DFT results

Formula & Space group & System & Theory & Remark & Result \\
\hline
hafnium bismuth arsenide (Hf6Bi2As) & P-62m & - & r²SCAN & - & crystal density 13.28 g cm⁻³; average nearest-neighbour interatomic distance 2.809 Å; lattice parameter along the a axis 7.667 Å; lattice parameter c 3.840 Å; average of the 9 shortest interatomic distances from the Bi site 3.041 Å \\
Tl2CdZnF6 & Fm-3m & - & PET-MAD-S 1.6 (machine-learned potential) & - & mean atomic volume 15.4 A^3/atom \\
zinc tin trioxide & I4/mcm & - & rigid-ion Morse (force field) & without LO-TO splitting & top zone-centre optical mode 941 cm-1 \\
manganese titanium sulfide (Mn2TiS4) & Cm & (001)-plane biaxial strain: +0.8% & r²SCAN & - & maximum first-shell S–neighbour separation r_max 2.674 Å; lattice strain perpendicular to the (001) planes -0.532 % \\